First-principles data

At the r2SCAN+rVV10 level, a substrate-free Hf0.5Zr0.5O2 film 6 cation layers thick, cut parallel to the (010) plane of the antipolar Pbca crystal (indices defined for lattice constants 10.0, 5.2, 5.1 Å, hafnium and zirconium occupying alternate planes, double-sided adsorption with 5 H2O per side in a 51 Å² cell) (remark: not checked against measurements; some molecules are loosely bound and turn easily; sensitive to the arrangement of H) shows a mean Bader charge of H2O bound to no cations (at the face with the higher vacuum level) of -0.02 e.

According to r2SCAN+rVV10, a freestanding (100)-oriented HfO2 thin film 6 cation layers thick, cut from the ferroelectric orthorhombic Pca2_1 phase (polar axis ∥ c, double-sided H2O adsorption at 3 per 25 Å² per face) (remark: not checked against measurements; some molecules are loosely bound and turn easily; sensitive to the arrangement of H) has a mean Bader charge of H2O bound to no cations (at the face with the higher vacuum level) of -0.02 e.